Calculated properties

Cd$_3$SnS$_3$Te in R3m, no. 160, in the Cd$_3$ZnS$_3$Te lattice
functional: PET-OMAD-S (machine-learned potential)
frequency of the lowest Γ-point optical mode (negative values denote imaginary frequencies): 31.80 1/cm

KSnO3 in P4mm
functional: hybrid DFT (HSE06)
frequency of the lowest Γ-point optical mode (negative values denote imaginary frequencies): 98.68 1/cm

LiYSe$_2$ in I4$_1$/amd, no. 141
functional: hybrid DFT (HSE06)
frequency of the lowest Γ-point optical mode (negative values denote imaginary frequencies): 77.57 1/cm

Si$_4$C$_3$Ge in I-42m, no. 121, 7.5 GPa
functional: DFT-PBEsol
frequency of the lowest Γ-point optical mode (negative values denote imaginary frequencies): 204.3 1/cm